LaCuAl3 (Fmm2) was studied in r2SCAN meta-GGA, where its electronic density of states near the Fermi level (within about 0.4 eV) equals 0.278 states/eV per atom, its G_VRH equals 58.42 GPa, its Young's modulus (Voigt–Reuss–Hill average) equals 142.9 GPa, its isotropic Poisson ratio (VRH) equals 0.223, its polycrystalline longitudinal elastic wave velocity v_l equals 5.840 km/s and its transverse acoustic velocity v_T in polycrystalline form equals 3.488 km/s.
The Ag_Hg defect in Cs2K2HgSb2 (R-3m) (1 out of 4) was studied in r2SCAN meta-GGA, where its net spin magnetisation per cell equals 1 μ_B and its highest spin moment of any atom equals 0.139 μ_B.
The Zn_Pt defect (site 2 of 4) in Zr2NbPt9 (P4/mmm) (1 out of 18) was studied in r2SCAN meta-GGA, where its length of lattice vector a equals 3.994 Å, its c lattice constant equals 12.10 Å, its average distance from the impurity site to the 12 nearest atoms equals 2.844 Å and its relative change in volume per atom equals 0.072 %.
Within DFT (PBEsol), Sc6IrSb2(10-10) surface (P-62m) (19.8 Å thick layer) is found to have an E_surf of 1.12 J/m^2.
Within DFT (PBEsol), BaTe (Pm-3m) is found to have a calculated maximum gap around the Fermi energy of 0.646 eV and a calculated highest occupied to lowest unoccupied eigenvalue gap of 0.646 eV.
BaScAgS2Se (Cmcm) was studied in DFT (PBEsol), where its bulk modulus B_0 equals 55 GPa.
Ba2AuCuAs2(11-20) surface (P-6m2) (11.0 Å thick layer) was studied in DFT (PBEsol) (remark: doubtful: the gap is so narrow that the bands may be crossed or inverted), where its calculated minimum direct energy gap equals 0.142 eV.
Within HSE06 hybrid DFT, P substituting for S in RaSrS2 (R-3m) (1 in 14) (remark: doubtful) is found to have a calculated maximum gap around the Fermi energy of 1.201 eV.